Computed values

We ran band alignment (HSE06, as a correction to r²SCAN+rVV10) on the (11$\bar{2}$0) surface plane of LiMgInF$_{6}$ (space group P321, no. 150) (against: InP) and found that its barrier for electrons from InP by HSE06 at the most stable face is 0.68 eV, its barrier for holes from InP by HSE06 at the most stable face is 5.64 eV and its limiting barrier from InP by HSE06 is 0.68 eV. We ran band alignment (HSE06, as a correction to r²SCAN+rVV10) on the (011) surface plane of BeInF$_{5}$ (space group Pnma, no. 62) (against: InP) and found that its barrier for electrons from InP by HSE06 at the most stable face is 1.08 eV, its barrier for holes from InP by HSE06 at the most stable face is 5.19 eV and its limiting barrier from InP by HSE06 is 1.08 eV.